First-principles data

According to rev-vdW-DF2//r²SCAN+rVV10, the etch step *TaO + *Cl → TaOCl(g) (the Ta is an adatom, and takes Cl from the terrace) on Ta(110) bearing 0.8 terrace Cl per nm² (1.23 nm² cell) (remark: not checked against measurements; its electronic state is in doubt; the open-shell product is less sure) has an overall activation energy with desorption included, taken as the largest climb from any state to a later one of 5.91 eV.

At the RPBE//r²SCAN+rVV10 level, the reaction NH3(g) + C2H5* → NH2* + C2H6(g) (exchange with a surface group; the molecule's H atom bonds to the surface group's C atom, and the rest of the molecule stays on the surface) at a surface In atom on otherwise clean InN(11-20) surface (a neighbouring N bears H, 1.40 nm² cell) (remark: not checked against measurements; the barrier may be largely the molecule's release from another site; the path ends above the lowest product, and the step's own rise may be far lower) shows an overall reaction barrier, maximum energy rise from any state to a subsequent state, including product desorption of 1.72 eV.

At the RPBE on rescaled rev-vdW-DF2 geometries level, migration of atomic nitrogen into the Mo(321) stepped surface (the most weakly bound atom of an adsorbed layer of 5.4 N atoms/nm² (3 per cell), with the others left on the surface, from its most stable site on the surface to that up to 2.15 Å deep) (remark: not checked against measurements; a whole plane shifted sideways, so it may depend on the slab's size; the highest saddle may be that of a move along the surface; the saddle leads to a state with another adatom moved) shows an overall activation energy (no ZPE) of 1.83 eV.

According to RPBE on rescaled rev-vdW-DF2 geometries, outward diffusion of F at the N-terminated ε-TaN(10-11) surface (the most weakly bound atom of an adsorbed layer of 4.8 F atoms/nm² (4 per cell), with the others left on the surface, from its most stable site 2.15 to 4.3 Å deep to that up to 2.15 Å deep) (remark: not checked against measurements; the saddle leads to a state with a displaced host atom) has an overall activation energy (no ZPE) of 0.94 eV.

At the RPBE//r²SCAN+rVV10 level, the reaction Cl(g) + H* → HCl(g) (abstraction by a radical) at a surface Ge atom on Ge(110)-H surface (1.36 nm² cell) (remark: r2SCAN+rVV10 missed its lab check on barriers; no saddle was found) shows an overall reaction barrier, maximum energy rise from any state to a subsequent state, including product desorption of 0.01 eV.

According to r²SCAN+rVV10 on rescaled rev-vdW-DF2 geometries, inward diffusion of N at the Si/Ti-terminated C54-TiSi2(131) surface (axes a < b < c, the most weakly bound atom of an adsorbed layer of 9.5 N atoms/nm² (7 per cell), with the others left on the surface, from its most stable site on the surface to that up to 2.15 Å deep) (remark: not checked against measurements; the layer reconstructs the surface, and other reconstructions may be lower; a lower route may have been missed) has an overall activation energy (no ZPE) of 1.87 eV.

According to RPBE on rescaled rev-vdW-DF2 geometries, diffusion of O toward the bulk at the Co/Si-terminated CoSi₂(110) surface (the most weakly bound atom of an adsorbed layer of 4.9 O atoms/nm² (4 per cell), with the others left on the surface, from its most stable site on the surface to that up to 2.15 Å deep) (remark: not checked against measurements) has an overall activation energy (no ZPE) of 3.01 eV.

At the rev-vdW-DF2//r²SCAN+rVV10 level, the ligand transfer F* + SiCl4 → Cl* + SiFCl3, which hands Cl to a top In atom (originally bonded to 6 F; already with 1 Cl in place of as many F) on InF3(01-12) (1.17 nm² cell) (remark: r2SCAN+rVV10 missed its lab check on barriers; a lower path may exist; other bonds change too; the product has a lower form) shows an overall activation energy with desorption included, taken as the largest climb from any state to a later one of 0.70 eV.

At the rev-vdW-DF2//r²SCAN+rVV10 level, the reaction O-Sn(iPr)(NMe2)2* + H2O → O-Sn(iPr)(NMe2)(OH)* + HNMe2 (co-reactant's ligand exchange; following O-H* + Sn(iPr)(NMe2)3 → O-Sn(iPr)(NMe2)2* + HNMe2; the grafted Sn is bonded to one O and two OH of the surface) on hydroxylated β-Ga2O3(010), with 5.8 terminal OH and 5.8 bridging OH per nm² (1.37 nm² cell) (remark: r2SCAN+rVV10 missed its lab check on barriers; a barrierless path may exist; a higher saddle may lie on the way; other bonds change too; the barrier may be largely the molecule's release from another site; the path ends above the lowest product, and the step's own rise may be far lower; the reference surface relaxed to a lower form) shows an overall reaction barrier, maximum energy rise from any state to a subsequent state, including product desorption of 0.88 eV.

According to r²SCAN+rVV10 on rescaled rev-vdW-DF2 geometries, outward diffusion of F at the Ru/Si-terminated CsCl-type RuSi(110) surface (1.4 F atoms/nm², from its most stable site up to 2.15 Å deep to that on the surface) (remark: not checked against measurements; the shallow and deep sites lie at nearly one depth; a host atom moved far off its site; metastable, as a structure with a displaced host atom lies lower; the saddle leads to a state with a displaced host atom) has an overall activation energy (no ZPE) of 0.04 eV.

At the ωB97M-V//r²SCAN+rVV10 level, the reaction N-H* + Ga(NMe2)3 → N-Ga(NMe2)2* + HNMe2 (first ligand exchange) on GaN(10-10), with one NH2 on each top Ga and one H on each top N (0.99 nm² cell) (remark: r2SCAN+rVV10 missed its lab check on barriers; the path ends above the lowest product, and the step's own rise may be far lower) shows an overall reaction barrier, maximum energy rise from any state to a subsequent state, including product desorption of 1.93 eV.

According to rev-vdW-DF2, outward migration of boron at Nb(110) (1.6 B atoms/nm², from its most stable site 2.15 to 4.3 Å deep to that up to 2.15 Å deep) (remark: not checked against measurements) has an overall activation energy (no ZPE) of 1.16 eV, a zero-point energy (ZPE) contribution to the activation barrier of -0.03 eV and an attempt frequency ν0 (T = 300 °C) of 8.4e+12 s⁻¹.